Calculated properties

## PbO2 [Pbcn]
r2SCAN, with faces that a learned potential relaxed and DFT didn't results
formation energy of a 5 nm particle, from slabs that a learned potential relaxed and DFT didn't: -0.838 eV per atom

## C56La9 [C2/m]
r2SCAN+rVV10, with faces that a learned potential relaxed and DFT didn't results
formation energy of a 5 nm particle, from slabs that a learned potential relaxed and DFT didn't: 0.001 eV per atom

## Al3NiSi2Tm3 [P-62m], face: (0 0 1)
r2SCAN, with faces that a learned potential relaxed and DFT didn't results
formation energy of a 5 nm particle, from slabs that a learned potential relaxed and DFT didn't: -0.567 eV per atom

## Ti13S14 [Pm]
r2SCAN, with faces that a learned potential relaxed and DFT didn't results
formation energy of a 5 nm particle, from slabs that a learned potential relaxed and DFT didn't: -1.467 eV per atom

## N3TaW2 [P3_121]
r2SCAN, with faces that a learned potential relaxed and DFT didn't results
formation energy of a 5 nm particle, from slabs that a learned potential relaxed and DFT didn't: -0.406 eV per atom

## CsP3Si13 [Pmmn]
r2SCAN+rVV10, with faces that a learned potential relaxed and DFT didn't results
formation energy of a 5 nm particle, from slabs that a learned potential relaxed and DFT didn't: 0.013 eV per atom

## PbS [P-6m2]
r2SCAN, with faces that a learned potential relaxed and DFT didn't results
formation energy of a 5 nm particle, from slabs that a learned potential relaxed and DFT didn't: -0.523 eV per atom

## Cs2Ga2Te5 [C2/c]
r2SCAN+rVV10, with faces that a learned potential relaxed and DFT didn't results
formation energy of a 5 nm particle, from slabs that a learned potential relaxed and DFT didn't: -0.705 eV per atom

## BiInO3 [I4/m]
r2SCAN, with faces that a learned potential relaxed and DFT didn't results
formation energy of a 5 nm particle, from slabs that a learned potential relaxed and DFT didn't: -1.335 eV per atom

## hexagonal Gd2O3 [P-3m1], face: (0 0 1)
r2SCAN+rVV10, with faces that a learned potential relaxed and DFT didn't results
formation energy of a 5 nm particle, from slabs that a learned potential relaxed and DFT didn't: -3.637 eV per atom

## AgSbS2 [Pnma]
r2SCAN+D4, with faces that a learned potential relaxed and DFT didn't results
formation energy of a 5 nm particle, from slabs that a learned potential relaxed and DFT didn't: -0.179 eV per atom

## CsCa3Nb4O13 [Pmc21]
r2SCAN, with faces that a learned potential relaxed and DFT didn't results
formation energy of a 5 nm particle, from slabs that a learned potential relaxed and DFT didn't: -2.978 eV per atom